crystal; symmetry; system; functional; n(589 nm) with excitonic effects
hexagonal ordered Ba₀.₅Ca₀.₅Se; No. 194; on the lattice of BaCaS2; HSE06+BSE; 2.672